Calculated properties

Compound & Case & Functional & Remark & Elevation gain of the departing fragment at 14.87 fs [Å] & Elevation gain of the departing fragment at 31.3 fs [Å] & Elevation gain of the departing fragment at 49.3 fs [Å] & Elevation gain of the departing fragment at 70.3 fs [Å] & Elevation gain of the departing fragment at 106.3 fs [Å] & Elevation gain of the departing fragment at 166.31 fs [Å] \\
\hline
a-InGaZnO₄ with each replaced O exchanged for 2 F, 7.7 per nm², starting from the bare surface & recoil ejection of In from the surface, kick along the outward normal to the In atom, which has 2 In-O and 4 In-F bonds to the surface and lies 1.78 Å below the highest atom, 1.16 nm² cell at 0 K, one trajectory after a recoil of 8.822 eV, the departing fragment being the kicked atoms with any ligands that hung on them, less any that have broken away & r²SCAN molecular dynamics & may be off, as the trajectory didn't conserve energy well; a learned potential made the glass & 0.56 & 1.09 & 1.57 & 2.01 & 2.52 & 3.01 \\